Calculated properties

| Compound | System | Functional | Remark | net Ir GPC at 200 °C [atoms/nm²] | net Ir GPC at 300 °C [atoms/nm²] |
|---|---|---|---|---|---|
| thermal ALD of iridium on the Ir(111) surface by sequential exposure to dicarbonyl(cyclopentadienyl)iridium(I) and H2 | doses: 10 Pa for 2 s then 100 Pa for 10 s, with 5 s purges | a mean-field microkinetic model on optB88-vdW//rev-vdW-DF2 (worse than guessing on published processes) | this model missed its lab check; the precursor already loosens a ligand as it lands; the model has no sink for the precursor's carbon, so any that stays limits growth; no growth of Ir, with solid C favoured; that may be false, as this functional puts deposition too far uphill | 0.00 | 0.00 |